Calculated properties

## NbTiSi in Ima2
DFT-LDA results
remark: doubtful: it includes the strain energy of another functional's geometry
mixing energy relative to Ti2Si and Nb2Si in the I4/mcm structure: -26.05 meV atom⁻¹

## NbTi3Si2 in Fmm2
vdW-DF-cx results
remark: doubtful: it includes the strain energy of another functional's geometry
mixing energy relative to Ti2Si and Nb2Si in the I4/mcm structure: -22.00 meV atom⁻¹